Within r²SCAN + one-dimensional multiphonon theory with HSE06 coupling, Si_C-V_C in 4H-SiC (kk configuration on C sites, total magnetic moment 0 μ_B for q = +2 and 1 μ_B for q = +1) (remark: such values missed their lab check badly, and real capture can be far faster) is found to have a direct NMP hole capture cross section, 300 K, charge state +1 of 9.6e-18 cm².